DFT results

- bare p(2×2) buckled-dimer (100) surface of silicon modified by adding 0.8 HCl per square nanometer, recoil ejection of SiCl from the surface, 1.18 nm² cell, 0 K, one simulation of a 9.184 eV kick along the outward normal to the whole SiCl unit, which is anchored by 3 Si-Si bonds and whose Si sits 1.94 Å below the top atom: r2SCAN molecular dynamics max. displacement in the slab as the SiCl group gets clear 1.80 Å